Calculated properties

outward diffusion of B at the ferromagnetic Ni(111) surface (2.1 × 10¹⁴ B atoms/cm², migration from the most favorable site 2.15–4.3 Å deep to the most favorable one no deeper than 2.15 Å) was studied in rev-vdW-DF2 + harmonic transition-state theory (remark: not checked against measurements), where its log10 of the rate constant in s⁻¹ (200 °C) equals -1.8, its log10 of the rate constant in s⁻¹ (300 °C) equals 0.8 and its log10 of the rate constant in s⁻¹ (400 °C) equals 2.7.
Within rev-vdW-DF2//r2SCAN+rVV10, the reaction Al(CH3)2* → AlCH3* + CH3* (decomposition of an adsorbed fragment; the group's CH3 moves to a surface Al atom that is three or more bonds from its site, and its Al atom bonds to a surface N atom that is two bonds from its site) at two bonded surface atoms (Al-H and N-Al(CH3)2) on (10-10) surface of AlN, otherwise clean (1.23 nm² surface cell) (remark: r2SCAN+rVV10 missed its lab check on barriers) is found to have an activation barrier of 0.14 eV and a reverse barrier of 0.46 eV.
Within DFT-r2SCAN, a Ga atom (with a share of the trapped electrons; neighbours O at 1.86, 1.89 and 1.92 Å; nearest metal In at 2.62 Å; 2.09 Å from the defect) at an O vacancy holding one H (charge -1; as H on metal; the missing O was bonded to 2 In, 1 Ga and 1 Zn; nearest metals Ga at 2.1 Å, In at 2.1 Å, Zn at 2.5 Å, In at 2.5 Å and In at 3.6 Å) in amorphous multicomponent oxide with In, Ga and Zn cations in a mole ratio of 3:2:1 (remark: such values missed their lab check; a learned potential made the glass; metals trap two of the electrons, and in HSE06 such forms are almost never as stable as charge +1; includes a lasting rearrangement of the glass) is found to have a quadrupole coupling C_Q of ⁷¹Ga of 37.0 MHz and a field-gradient asymmetry η of 0.15.
Within DFT-r2SCAN, the O atom (of those within 4 Å) whose 1s level changes most at an O vacancy holding one H (charge +1) in amorphous In-Ga-Zn oxide (In:Ga:Zn = 2:1:2) (remark: such values missed their lab check; a learned potential made the glass; some sites include a lasting rearrangement of the glass) is found to have a size of the quadrupole coupling C_Q of ¹⁷O (mean over 21 sites) of 3.41 MHz, a size of the quadrupole coupling C_Q of ¹⁷O (lowest of 21 sites) of 1.54 MHz, a size of the quadrupole coupling C_Q of ¹⁷O (highest of 21 sites) of 5.92 MHz and a scatter (1σ) of the size of the quadrupole coupling C_Q of ¹⁷O (over 21 sites) of 1.25 MHz.
Nb_3 supported on CH3-passivated Si(111), every top-layer Si atom capped by a single CH3 (adsorption only, no surface reaction) was studied in r2SCAN+rVV10 (remark: this method missed its lab check; rests on an intact structure that is metastable against reacting with the surface), where its energy of the heaped or upright form less the flat-lying form equals 0.21 eV.
Within HISS, Cl_O in amorphous In-Ga oxide (In:Ga = 1:2) (O site, first coordination shell in the undefected structure: 3 Ga at 1.86, 1.87, 2.06 Å) (remark: a learned potential made the glass; not checked against measurements; one site in one model; includes a lasting rearrangement of the glass) is found to have a Fermi level, counted upwards from the conduction band minimum, at which the ion takes two electrons and parts into a neutral O vacancy and a distant ion (charge +1) of 0.54 eV.
Co on Y's site in cubic Y2O3 [Ia-3] (charge +2, spin 3, on the Y site with 6 O at a mean 2.28 Å, about C1 symmetry, nucleus: O with 1 Co at 1.83 Å and 3 Y at 2.40 to 2.46 Å, 1.83 Å from the atom with the most spin) was studied in r2SCAN on HSE06 geometries (remark: a lower, rearranged state exists; in a test radical the isotropic part was over 25% off the all-electron value), where its isotropic ¹⁷O hyperfine coupling a equals -14.9 MHz and its axial ¹⁷O hyperfine coupling b (A∥ = a + 2b) equals -2.67 MHz.
Within DFT-PBEsol, the band of the antisymmetric C-H stretch of CH3 bonded to O (2 modes per cell) at the reacting site after the step O-HfCl3* + MeOH → O-HfCl2(OMe)* + HCl (earlier: HfCl4 binds at O-H and loses Cl as HCl) on alpha-cristobalite SiO2 (101) surface carrying 4.9 × 10¹⁴ single silanols/cm² (1.6 nm² supercell) (remark: not checked against measurements; the product may have lower forms) is found to have an infrared intensity (per cell, field normal to the surface) of 5.3 km/mol.